1. low-density amorphous InGaZnO4 (5.24 g/cm³), O atom (neighbours In at 2.12 Å (which has 4 O), In at 2.15 Å (5 O), Zn at 2.15 Å (4 O); 2.22 Å from the defect) at an O vacancy (charge +2; the missing O was bonded to 1 In, 1 Ga and 1 Zn; nearest metals In at 1.8 Å, Zn at 2.1 Å, Ga at 2.5 Å, Zn at 2.8 Å and Zn at 3.1 Å), 1 eV broadening, energies calibrated against the measured ZnO peak: r2SCAN with half a core hole (remark: not checked against measurements; a learned potential made the glass; includes a lasting rearrangement of the glass) absolute height of the 1st of 3 peaks in the oxygen K-edge absorption spectrum 1.14 Mb, σ_abs at O K-edge peak 2 of 3 1.01 Mb, σ_peak (O K-edge XAS, peak 3 of 3) 0.60 Mb